Simulation summary

formula; space group; system; method; result
Zn2SiO4; No. 121; (1 0 1)-oriented surface, 4.0 Å film; HSE06; "average nearest-neighbor distance 1.695 angstrom; slab thickness d between the centres of the outermost atoms 2.595 angstrom; shortest nearest-neighbor distance 1.619 angstrom"
Ca2CdSb2; Cmc21; (100) surface, 9.2 Å film; HSE06; "average nearest-neighbor distance 2.930 angstrom; slab thickness d between the centres of the outermost atoms 7.545 angstrom; shortest nearest-neighbor distance 2.780 angstrom"
FeSi2; -; (110) film, about 8 Å thick, with Co for the outermost Fe; PBEsol; "average nearest-neighbor distance 2.292 angstrom; thickness d from the bottommost to the topmost atom 5.786 angstrom; minimum distance d_min from a substitution site to any atom in the rest of the slab 2.299 angstrom"
Cu9ScCa2; No. 12; (1 0 0)-oriented surface, 12.2 Å film; r²SCAN; "average nearest-neighbor distance 2.538 angstrom; slab thickness d between the centres of the outermost atoms 11.47 angstrom; shortest nearest-neighbor distance 2.344 angstrom"
SnPb3Se4; -; film, in (110) orientation,, about 12 Å thick ({100} on the underlying cubic axes), with Zn for the outermost Sn; PBEsol; "average nearest-neighbor distance 2.762 angstrom; thickness d from the bottommost to the topmost atom 9.111 angstrom; minimum distance d_min from a substitution site to any atom in the rest of the slab 2.464 angstrom"
V2SrO6; No. 12; (0 1 0)-oriented surface, 7.3 Å film; r²SCAN; "average nearest-neighbor distance 1.773 angstrom; slab thickness d between the centres of the outermost atoms 5.853 angstrom; shortest nearest-neighbor distance 1.643 angstrom"
AuPtCa2; No. 38; (0 1 0)-oriented surface, 5.8 Å film; r²SCAN; "average nearest-neighbor distance 2.824 angstrom; slab thickness d between the centres of the outermost atoms 4.024 angstrom; shortest nearest-neighbor distance 2.738 angstrom"
Bi2Sr3O; No. 63; (1 1 0)-oriented surface, 3.8 Å film; r²SCAN; "average nearest-neighbor distance 2.611 angstrom; slab thickness d between the centres of the outermost atoms 3.038 angstrom; shortest nearest-neighbor distance 2.213 angstrom"
CuPd2Mg; No. 225; (1 1 0)-oriented surface, 10.7 Å film; r²SCAN; "average nearest-neighbor distance 2.605 angstrom; slab thickness d between the centres of the outermost atoms 8.904 angstrom; shortest nearest-neighbor distance 2.575 angstrom"
Zn2PdMg4; -; film, in (0001) orientation,, about 7 Å thick (on the ordered crystal's own axes), with In for the outermost Mg; PBEsol; "average nearest-neighbor distance 2.757 angstrom; thickness d from the bottommost to the topmost atom 5.652 angstrom; minimum distance d_min from a substitution site to any atom in the rest of the slab 2.751 angstrom"
PdF3; P321; (10-10) surface, 15.6 Å film; r²SCAN; "average nearest-neighbor distance 1.950 angstrom; slab thickness d between the centres of the outermost atoms 13.52 angstrom; shortest nearest-neighbor distance 1.851 angstrom"
Ir3Ti4; No. 2; (0 0 1)-oriented surface, 11.7 Å film; r²SCAN; "average nearest-neighbor distance 2.565 angstrom; slab thickness d between the centres of the outermost atoms 10.71 angstrom; shortest nearest-neighbor distance 2.462 angstrom"
Sc2PBi; No. 160; (11-20)-oriented surface, 7.4 Å film; r²SCAN; "average nearest-neighbor distance 2.633 angstrom; slab thickness d between the centres of the outermost atoms 6.239 angstrom; shortest nearest-neighbor distance 2.527 angstrom"
Sn2BaRb2Se4; No. 12; (0 1 0)-oriented surface, 8.5 Å film; r²SCAN; "average nearest-neighbor distance 2.801 angstrom; slab thickness d between the centres of the outermost atoms 9.000 angstrom; shortest nearest-neighbor distance 2.531 angstrom"
PdMgSr; -; film, in (100) orientation,, about 8 Å thick, with Si for the outermost Pd; PBEsol; "average nearest-neighbor distance 2.810 angstrom; thickness d from the bottommost to the topmost atom 6.468 angstrom; minimum distance d_min from a substitution site to any atom in the rest of the slab 2.576 angstrom"
PtSmSi; No. 109; (1 0 0)-oriented surface, 4.2 Å film; PBEsol; "average nearest-neighbor distance 2.531 angstrom; slab thickness d between the centres of the outermost atoms 2.678 angstrom; shortest nearest-neighbor distance 2.313 angstrom"